Computed values

Crystal; Space group; System; Theory; Remark; Result; expt.
Mg3Ga3Al(110) surface; Imm2; -; DFT-r2SCAN; perhaps lowered by a distortion; specific surface energy 0.65 J m⁻²; -
Sr3(BO3)P; P6_3/mmc; -; r2SCAN+rVV10; -; "volumetric mass density 3.88 g cm⁻³; signed distance to the hull of all other phases (positive above) -41 meV/atom; cohesive energy Ec 5.64 eV per atom"; -
Dy3GaO6; Cmc2_1; -; DFT-r2SCAN; -; "κph,a (300 K, r2SCAN BTE) 5.65 W/(m·K); b-axis κl at room temperature obtained by solving the BTE with the r²SCAN functional 4.91 W/(m·K); c-axis lattice thermal conductivity at room temperature from the Boltzmann transport equation with r2SCAN 7.29 W/(m·K); thermal-conductivity-weighted median phonon mean free path at room temperature from r2SCAN BTE calculations 72.6 nm; mean κ_lat at room temperature with no phonon–isotope scattering (r2SCAN phonon BTE) 5.97 W/(m·K); proportion of heat-carrying phonon scattering due to four-phonon interactions in an r2SCAN BTE calculation at room temperature 4.8 %"; -
ZnBeS2; I-42d; -; DFT-HSE06; -; ΔHf -1.07 eV per atom; -
NdRu2B2; Fddd; spin-orbit: if heavy; DFT-r2SCAN; -; "Allen-Dynes logarithmic average frequency ωln (r2SCAN, any SOC correction included) 19.5 meV; clean-limit London penetration depth 84 nm; intrinsic coherence length ξ0 (r²SCAN, SOC-corrected where applicable) 316 nm; r2SCAN pairing gap variation over the Fermi surface, with spin-orbit correction if any 82 %; r2SCAN λ⟨ω²⟩ with spin-orbit correction where applied 507 meV²"; -
cubic SrVO3(211) surface; -; -; DFT-r2SCAN; -; specific surface energy 1.02 J m⁻²; -
Ag2BeGeO4; I-4; -; DFT-HSE06; -; theoretical band gap 2.19 eV; -
kagome Fe3Sn2; -; -; phonons alone in PBEsol, with the spins held in order, at 300 K; -; "phonon-limited electron mean free path at room temperature 5.0 nm; intrinsic (phonon-limited) resistivity ρ at room temperature 51.86 μΩ·cm"; -
BiSb3Te6; R3m; -; AMSET without the carriers' screening of phonons (r2SCAN's bands fitted to HSE06's, with spin-orbit coupling); -; "AMSET peak σS² along the most favourable axis divided by σS² along the least favourable axis at equal n-type doping and 600 K 8.7; (S²σ)_max along the best-performing axis (n-type, T = 600 K, AMSET) 29.5 μW/(cm K²); electrical conductivity at an electron concentration of 10¹⁹ cm⁻³ and 600 K (AMSET) 351 S/cm; electron mobility at n = 10¹⁹ cm⁻³ and 600 K (AMSET) 105 cm²/Vs"; -
ScAsTe; Pnma; -; r2SCAN+rVV10; -; "modulus of rigidity 50 GPa; Young's modulus 124 GPa"; -
chromium arsenide (CrAs); P6_3/mmc; -; DFT-r2SCAN; -; "volumetric mass density 6.31 g cm⁻³; signed distance to the hull of all other phases (positive above) -107 meV/atom; cohesive energy Ec 3.58 eV per atom; density of states at the Fermi level 0.32 per eV per atom"; CrAs (B31 (MnP type), Pnma): density 6.81 g/cm³
CaTe; F-43m; temperature: 300; DFT-r2SCAN; -; "κL along the highest-κ direction at room temperature (r2SCAN, BTE) 3.90 W/(m·K); mean κ_lat at room temperature with no phonon–isotope scattering (r2SCAN phonon BTE) 3.96 W/(m·K); proportion of heat-carrying phonon scattering due to four-phonon interactions in an r2SCAN BTE calculation at room temperature 19.4 %; thermal-conductivity-weighted median phonon mean free path at room temperature from r2SCAN BTE calculations 26.0 nm; κph,a (300 K, r2SCAN BTE) 3.90 W/(m·K); b-axis κl at room temperature obtained by solving the BTE with the r²SCAN functional 3.90 W/(m·K)"; -
K2Mo2O7; P-1; -; r2SCAN+rVV10; -; theoretical band gap 3.74 eV; -
nickel niobate (NiNb2O6); P4_2/mnm; (110) facet; r2SCAN+U; -; VBM depth below vacuum 7.00 eV; -
Cu2CdSiTe2S2; Fmm2; gap: HSE06, wavelength: 589, thickness: 500; DFT-r2SCAN; -; theoretical Kane parameter Ep for the transition across the lowest direct bandgap 0.00 eV; -
C40 CrSi2; P6222; (11-21) surface, no spin; DFT-PBEsol; -; specific surface energy 2.26 J m⁻²; -
NaBaNb2O6; P4/mmm; start: PBEsol; G0W0@PBEsol; -; "quasiparticle residue ZF at the Fermi surface in G₀W₀ starting from PBEsol 0.645; G0W0/PBEsol relative band narrowing at EF 8 %; width of the occupied bands in PBEsol-based single-shot GW 0.64 eV"; -
BaZnSi; P6_3/mmc; -; optB86b-vdW; -; magnetization M 0.00 μB per atom; -
ferrite (iron); -; -; Meep, on r2SCAN; -; "wire-grid extinction ratio (ER) at λ = 193 nm 5.6 dB; WGP transmission T (λ = 193 nm) 20 %"; -
SmAgO2; R-3m; -; DFT-r2SCAN; -; "κph,a (300 K, r2SCAN BTE) 8.36 W/(m·K); b-axis κl at room temperature obtained by solving the BTE with the r²SCAN functional 8.36 W/(m·K); c-axis lattice thermal conductivity at room temperature from the Boltzmann transport equation with r2SCAN 8.14 W/(m·K); thermal-conductivity-weighted median phonon mean free path at room temperature from r2SCAN BTE calculations 23.5 nm; mean κ_lat at room temperature with no phonon–isotope scattering (r2SCAN phonon BTE) 8.42 W/(m·K); proportion of heat-carrying phonon scattering due to four-phonon interactions in an r2SCAN BTE calculation at room temperature 23.8 %"; -
BaSiO3; R-3m; -; DFT-r2SCAN; -; κL along the highest-κ direction at room temperature (r2SCAN, BTE) 5.87 W/(m·K); -
MnVSbO6; Pbcn; temperature: 300, mass of: Sb, mass: 53.0; Boltzmann equation in r2SCAN+U, with Sb's mass set to 53; without scattering by spins; "directionally averaged κL at room temperature from the r2SCAN+U phonon BTE with one element's mass altered 7.32 W/(m·K); maximum directional κ_lat at room temperature from the phonon BTE with r²SCAN+U force constants and an artificial mass for one element 10.34 W/(m·K); lowest directional κL at room temperature (r2SCAN+U, phonon BTE, one element's mass altered) 4.51 W/(m·K); lattice thermal conductivity anisotropy ratio κ_max/κ_min at room temperature (BTE, r2SCAN+U, one element's mass changed) 2.29; isotopically pure κ_lat at room temperature (orientational average, phonon BTE, r²SCAN+U, mass substitution on one element) 7.35 W/(m·K); r²SCAN+U phonon BTE thermal conductivity in the a direction at room temperature with a modified mass for one atomic species 7.11 W/(m·K)"; -
diniobium carbide (Nb2C); P-3m1; -; r2SCAN+D4; -; atomic volume 14.1 Å3/atom; -
Na2HgS2(010) surface; Pbca; -; r2SCAN+rVV10; -; specific surface energy 0.39 J m⁻²; -